glassy InGaZnO4, Ga atom (bonded to 4 O at 1.81 to 1.91 Å), quenched structure 3, no defects; r²SCAN with semicore states (remark: such values missed their lab check; a learned potential made the glass); ⁷¹Ga NMR quadrupolar coupling parameter C_Q: 22.7 MHz